{"formula": "CoNi3", "sg": "I4/mmm", "xc": "PBEsol", "net moment [μB/atom]": 0.91, "measured": "CoNi3 (Fm-3m): saturation moment per atom 0.9 μB (extrapolated to 0 K and infinite field, magnetic induction)"}
{"formula": "NiRh₂", "sg": "P3̄m1, #164", "xc": "HSE06", "net moment [μB/atom]": 0.44}
{"formula": "Ti2NbVO8", "sg": "Imm2", "xc": "LDA", "net moment [μB/atom]": 0.17}
{"formula": "PtTmP", "sg": "P6̄m2, #187", "xc": "PBEsol", "net moment [μB/atom]": 0.48}